First-principles data

Q: What does r2SCAN+rVV10 give for butanethiol adsorbed on dried amorphous SiO2 surface exposing strained Si sites (free OH density 1.4 nm⁻²) (surface cell area 1.45 nm²) (remark: one patch of a glass that a learned potential made; the slab has a lower form)?
A: The minimum S(molecule)–Si(surface) distance is 2.32 Å and the q_Bader of the adsorbed molecule is 0.10 e.